[DFT-r2SCAN] Co1 Sc1 V1 (space group Imma): mean spins with what they induce (V) = 0.73 μB, mean spins with what they induce (Co) = 0.20 μB
[DFT-r2SCAN] Bi3 O7 Os1 (space group P21): mean spins with what they induce (Os) = 2.45 μB
[DFT-r2SCAN] Zr3Mn2In (space group P4/mmm): mean spins with what they induce (Mn) = 2.68 μB
[r2SCAN+U+rVV10] Cl6 Co2 Cs1 Tl1 (space group C2/c): mean spins with what they induce (Co) = 3 μB
[DFT-r2SCAN] Fe4 K1 Rb1 S6 (space group Amm2): mean spins with what they induce (Fe) = 3.71 μB
[r2SCAN+rVV10] KGdSeS (space group R3m): mean spins with what they induce (Gd) = 7 μB
[r2SCAN+U] Mn1 O12 P4 (space group P21/c): mean spins with what they induce (Mn) = 3 μB
[r2SCAN+U] Cr1 O8 S2 Tl1 (space group P-3): mean spins with what they induce (Cr) = 3 μB
[r2SCAN+U] F3 S1 V1 (space group P21/c): mean spins with what they induce (V) = 2 μB
[DFT-r2SCAN] LaTiSi (space group P4/nmm) (remark: With all its spins parallel, the crystal lies 26 meV per spin above this order in r2SCAN, which is far more than in the model. So its spins don't follow the model, and none of these values can be relied on): mean spins with what they induce (Ti) = 1.26 μB
[r2SCAN+U] MnSnF6 (space group Fm-3m): mean spins with what they induce (Mn) = 5 μB
[r2SCAN+U+rVV10] Br4 Ca1 Mn1 (space group C2/m): mean spins with what they induce (Mn) = 5 μB
[r2SCAN+U+rVV10] Cl7 Cs1 Ti2 (space group P2/c): mean spins with what they induce (Ti) = 1 μB
[DFT-r2SCAN] Sr4AgF10 (space group R-3m): mean spins with what they induce (Ag) = 1 μB
[DFT-r2SCAN] Fe2 Ge1 O9 Sr3 (space group P-3m1): mean spins with what they induce (Fe) = 3.98 μB
[r2SCAN+U] Co2 O7 P1 V1 (space group Cm): mean spins with what they induce (Co) = 3 μB
[r2SCAN+rVV10] C14H8Mn2N2O10 (space group P21/c): mean spins with what they induce (Mn) = 5 μB
[r2SCAN+U] F6 Li2 Mn1 V1 (space group R3): mean spins with what they induce (Mn) = 5 μB, mean spins with what they induce (V) = 3 μB
[DFT-r2SCAN] AlMoO4 (space group Cmmm): mean spins with what they induce (Mo) = 0.64 μB
[r2SCAN+U] Bi2 Cr1 O6 Zn1 (space group Cm): mean spins with what they induce (Cr) = 2 μB
[DFT-r2SCAN] Ca1 Co1 N1 (space group P4/mmm): mean spins with what they induce (Co) = 1.28 μB
[r2SCAN+U] Li3Eu2NbN4 (space group C2/c): mean spins with what they induce (Eu) = 6.99 μB
[r2SCAN+U] F4 Fe1 Ge1 (space group Pmn21): mean spins with what they induce (Fe) = 4 μB
[DFT-r2SCAN] Co1 Ir1 Ru1 V1 (space group Pmmm): mean spins with what they induce (Co) = 1.09 μB